Computed values

Task: estimate the r2SCAN meta-GGA result for Ti4Fe2Si5 (Ibam).
Answer: mean Ti Bader volume 10.2 Å3, mean Fe Bader volume 11.8 Å3 and mean Si Bader volume 17.1 Å3

Task: estimate the HSE06 hybrid DFT result for orthorhombic lanthanum hydroxycarbonate (P2_12_12_1, orthorhombic).
Answer: calculated minimum vertical gap between the valence and conduction bands 7.32 eV and calculated Eg^SOC 7.31 eV

Q: What does r2SCAN meta-GGA give for Ni2Pt2Zn3 (C2/m)?
A: The ρλ product along the least favorable axis is 12.1 ×10⁻¹⁶ Ω m².

Task: estimate the r²SCAN shifted to the HSE06 gap result for rhodium trifluoride (R-3c, rhombohedral).
Answer: ordinary refractive index at 589 nm 2.17 and nc(589 nm) 2.25

Task: estimate the r2SCAN meta-GGA result for TbGa6 (P4/nbm, tetragonal).
Answer: density ρ 7.26 g cm⁻³

Task: estimate the r2SCAN meta-GGA result for CsInCl2F2 (P4/mmm, tetragonal).
Answer: electronic band gap at the r2SCAN level without SOC 4.23 eV

Task: estimate the r²SCAN+rVV10 result for BaGeS3 (P2_1/c, monoclinic).
Answer: occupied S 3p band centre relative to the VBM -2.11 eV

Task: estimate the r²SCAN+rVV10 result for Pb3Sb2Te2S4 (R-3m).
Answer: modulus of rigidity (G) 24.9 GPa, E 61.9 GPa, Poisson's coefficient ν 0.24, density ρ 6.75 g cm⁻³, B 39.0 GPa and universal elastic anisotropy (AU) 1.2